First-principles data

## non-bridging O bonded to one Al near the a-Al2O3/1L WSe2 interface, 1.2 Å into the amorphous Al2O3 from interface 2
HSE06+D3(BJ) results
remark: one site in one model; shallow levels aren't counted; the defect moves or rebonds away from this site
stable charge across the gap of monolayer WSe2: -1 e

## O vacancy near the interface between amorphous HfO2 and monolayer WSe2, HfO2 on top, 1.5 Å into the amorphous HfO2 from interface 2, at a site bonded to 3 Hf
r2SCAN+rVV10 results
remark: one site in one model; shallow levels aren't counted; a nearby site is lower; a lower state of another sort isn't counted; a lower structure may be missing
stable charge across the gap of monolayer WSe2: 2 e